{"compound": "tetragonal CoSi2", "space_group": "I4/mcm, tetragonal", "method": "vdW-DF3-opt1", "electronic DOS in a window of about ±0.4 eV centered on the Fermi energy [states/eV per atom]": 0.361}
{"compound": "V2MnRu3", "space_group": "P4/mmm", "method": "WC", "remark": "not the ground state", "electronic DOS in a window of about ±0.4 eV centered on the Fermi energy [states/eV per atom]": 0.957, "spin polarization near the Fermi level [%]": 23.10, "maximum local spin moment [μ_B]": 3.366}
{"compound": "orthorhombic TaNbCr4C4N2", "space_group": "Imm2, orthorhombic", "method": "r2SCAN+rVV10", "electronic DOS in a window of about ±0.4 eV centered on the Fermi energy [states/eV per atom]": 0.339}
{"compound": "cubic TiPd3Si8", "space_group": "Pm-3m, cubic", "method": "HSE06", "electronic DOS in a window of about ±0.4 eV centered on the Fermi energy [states/eV per atom]": 0.267}